DFT results

r2SCAN run on amorphous InGaZnO4, Ga atom (bonded to 4 O; 2.36 Å from the defect) at an O vacancy (charge +2; the missing O was bonded to 3 In and 1 Ga; nearest metals In at 2.2 Å, Ga at 2.4 Å, In at 2.4 Å, In at 2.6 Å and Ga at 3.4 Å) (remark: such values missed their lab check; a learned potential made the glass) finished: nuclear quadrupole coupling constant C_Q of ⁷¹Ga = -21.6 MHz, asymmetry parameter η of the electric field gradient tensor = 0.82